DFT results

1. MgIn2Se4 [Fd-3m]: DFT-PBEsol (remark: doubtful) mean high-frequency relative permittivity 8.040, n_avg (long-wavelength limit, mean over directions) 2.836
2. tetragonal YScIn₆ [P4/mmm, no. 123]: DFT-PBEsol wavenumber of the lowest-lying optical phonon at the Brillouin zone centre (negative if imaginary) 56.17 cm-1, 300 K lattice-scattering resistivity in the basal plane 19.53 micro-ohm cm, phonon resistivity ρ_ph parallel to c at T = 300 K 19.46 micro-ohm cm, λ_ep 0.473, electron MFP at 300 K 6.312 nm